orthorhombic ScWO₄ (Cmmm, No. 65) by HSE06 => density of states within about 0.2 eV of the Fermi level 0.094 states/eV per atom